Calculated properties

rhombohedral InGaP2 (R3m), R3m atomic arrangement with 12% mixed pairs by GFN1-xTB (tight binding) (remark: doubtful: it includes the strain energy of another functional's geometry) → energy difference ΔE with respect to the R3m arrangement having 25% dissimilar-atom pairs 24.35 meV per atom
rhombohedral Zn2SeTe (R3m), R3m atomic arrangement with 50% mixed pairs by HSE → energy difference ΔE with respect to the R3m arrangement having 25% dissimilar-atom pairs 1.722 meV per atom
rhombohedral Mg2Hg2ZnTe5 (R3m), R3m atomic arrangement with 12% mixed pairs by OFR2 (remark: doubtful: it includes the strain energy of another functional's geometry) → energy difference ΔE with respect to the R3m arrangement having 25% dissimilar-atom pairs 0.812 meV per atom
Cd2STe (R3m), R3m order with 50% unlike pairs by r²SCAN → energy difference ΔE with respect to the R3m arrangement having 25% dissimilar-atom pairs 2.695 meV per atom
Al8As3Sb5 (R3m), R3m order with 38% unlike pairs by MACE-MPA-0 (machine-learned potential) → energy difference ΔE with respect to the R3m arrangement having 25% dissimilar-atom pairs -1.048 meV per atom
rhombohedral B5P2AsSb2 (R3m), R3m atomic arrangement with 0% mixed pairs by HSE → energy difference ΔE with respect to the R3m arrangement having 25% dissimilar-atom pairs 1.504 meV per atom
TiSiC2 (R3m), R3m order with 12% unlike pairs by GGA-PBEsol → energy difference ΔE with respect to the R3m arrangement having 25% dissimilar-atom pairs -20.28 meV per atom